First-principles data

Ca-Mg-Pt compound Ca2MgPt2, thin film exposing the (100) face, approx. thickness 9 Å, Sr instead of the outermost Ca by HISS (remark: doubtful) => D(E) averaged from about 0.2 eV below to about 0.2 eV above EF 0.405 states/eV per atom
ZrHfCSi, thin film exposing the (110) face, ca. 12 Å thick, in the ordered crystal's own setting, outermost Si sites occupied by Ti by r²SCAN => D(E) averaged from about 0.2 eV below to about 0.2 eV above EF 0.456 states/eV per atom, spin polarization around the Fermi energy -25.56 %, maximum atom-resolved spin moment 1.292 Bohr magnetons
Nb-Fe-In compound NbFe2In in No. 225 by LDA => D(E) averaged from about 0.2 eV below to about 0.2 eV above EF 0.368 states/eV per atom, mean carrier speed at the Fermi energy 1.709 10⁵ m/s
Ca-Pd-Au compound Ca6PdAu5 in No. 65, (010) facet, 7.5 Å thick by PBEsol (remark: doubtful) => D(E) averaged from about 0.2 eV below to about 0.2 eV above EF 0.542 states/eV per atom
Zr-Zn compound Zr2Zn3 in No. 43, (100) facet, 4.6 Å thick by HSE12s => D(E) averaged from about 0.2 eV below to about 0.2 eV above EF 0.725 states/eV per atom
Sc-Au-Ag compound ScAuAg in No. 129 by mTASK => D(E) averaged from about 0.2 eV below to about 0.2 eV above EF 0.274 states/eV per atom
Sc-Hf-Al compound Sc4HfAl2 in No. 166, (0001) facet, 21.8 Å thick by HSE06 => D(E) averaged from about 0.2 eV below to about 0.2 eV above EF 0.765 states/eV per atom
Sc-Zr-Pd compound Sc2ZrPd in No. 123, (110) facet, 9.3 Å thick by PBEsol => D(E) averaged from about 0.2 eV below to about 0.2 eV above EF 0.981 states/eV per atom
AlZr4C2Sb in No. 187 by PBEsol => D(E) averaged from about 0.2 eV below to about 0.2 eV above EF 0.365 states/eV per atom, polycrystalline shear modulus in the Voigt-Reuss-Hill approximation 85.18 GPa, VRH Young's modulus 211.6 GPa, elastic stiffness coefficient c11 237.3 GPa, elastic stiffness coefficient c12 80.39 GPa, elastic stiffness coefficient c13 88.51 GPa
Hf-Co-Pd compound Hf6CoPd2 in No. 38, (010) facet, 13.7 Å thick by r²SCAN => D(E) averaged from about 0.2 eV below to about 0.2 eV above EF 0.902 states/eV per atom
Ti-Rh-Pt-Zn compound TiRhPtZn in No. 119, (100) facet, 10.0 Å thick by r2SCAN+SOC => D(E) averaged from about 0.2 eV below to about 0.2 eV above EF 0.694 states/eV per atom
Ti-Ni-Al compound TiNiAl6 in No. 12 by rVV10 => D(E) averaged from about 0.2 eV below to about 0.2 eV above EF 0.419 states/eV per atom
Mn-Co-Ga compound MnCoGa in No. 107, (110) facet, 6.3 Å thick by PBEsol => D(E) averaged from about 0.2 eV below to about 0.2 eV above EF 0.813 states/eV per atom, spin polarization around the Fermi energy 24.10 %, maximum atom-resolved spin moment 3.203 Bohr magnetons
W2PtPd3, (110) film, about 9 Å thick (on the ordered crystal's own axes) by optB86b-vdW => D(E) averaged from about 0.2 eV below to about 0.2 eV above EF 0.599 states/eV per atom
LaNiSiN in P4/nmm, (100) surface, 9.5 Å film by LDA => D(E) averaged from about 0.2 eV below to about 0.2 eV above EF 0.522 states/eV per atom
Rh-Zn-Sn compound RhZnSn in No. 216, (110) facet, 10.7 Å thick by r²SCAN (remark: doubtful) => D(E) averaged from about 0.2 eV below to about 0.2 eV above EF 0.481 states/eV per atom
Co-Pd-Ni compound Co2Pd3Ni2 in No. 160 by SOGGA => D(E) averaged from about 0.2 eV below to about 0.2 eV above EF 1.228 states/eV per atom, spin polarization around the Fermi energy -70.54 %, maximum atom-resolved spin moment 1.939 Bohr magnetons
Mg-Sc-Ag compound Mg2Sc2Ag3 in No. 166, (10-11) facet, 8.1 Å thick by rMS-RPBEl => D(E) averaged from about 0.2 eV below to about 0.2 eV above EF 0.682 states/eV per atom
molybdenum gallium carbide (Mo2GaC), thin film exposing the (10-10) face, thickness: approx. 8 Å by HISS => D(E) averaged from about 0.2 eV below to about 0.2 eV above EF 0.502 states/eV per atom
Y3Te2Se(110) surface in No. 139, 11.8 Å thick by TASK => D(E) averaged from about 0.2 eV below to about 0.2 eV above EF 0.363 states/eV per atom
SrCu2Sn in R-3m, (11-20) surface, 4.4 Å film by PBEsol => D(E) averaged from about 0.2 eV below to about 0.2 eV above EF 0.270 states/eV per atom
Co-Ni compound Co2Ni3 in No. 166 by r2SCAN+rVV10 => D(E) averaged from about 0.2 eV below to about 0.2 eV above EF 0.977 states/eV per atom, spin polarization around the Fermi energy -71.98 %, maximum atom-resolved spin moment 1.944 Bohr magnetons
YScSb2 in P-3m1, (10-10) surface, 14.5 Å film by PBEsol => D(E) averaged from about 0.2 eV below to about 0.2 eV above EF 0.191 states/eV per atom
PdAu2Sn2 in C2/c, (001) surface, 6.6 Å film by HSE06 (remark: doubtful) => D(E) averaged from about 0.2 eV below to about 0.2 eV above EF 0.300 states/eV per atom